formula; system; theory; remark; lower limit of log10 of the uptake rate on oxidised W over that on HfO2 (250 °C); lower limit of log10 of the uptake rate on oxidised W over that on HfO2 (400 °C); upper limit of log10 of the uptake rate on oxidised W over that on HfO2 (250 °C); upper limit of log10 of the uptake rate on oxidised W over that on HfO2 (400 °C)
a-WO₃ vs. a-HfO₂ substrate pair (the former modeling W native oxide with 4.1 OH/nm², the latter with 6.7 OH/nm²); "initial uptake of MoO2Cl2 after the inhibitor butanethiol (100 Pa; a full layer wherever it stays), precursor partial pressure 10 Pa"; transition-state theory on HSE06-D3(BJ)//r²SCAN+rVV10 (no better than guessing on published processes); "r2SCAN+rVV10 missed its lab check on sticking probabilities; first steps on ideal surfaces, not a film's selectivity; one patch of a glass that a learned potential made; the limits are for a further step that takes 1 s or no time; this approach missed its lab check on selectivity; uptake on oxidised W is rough"; -1.9; -2.5; 2.6; 2.4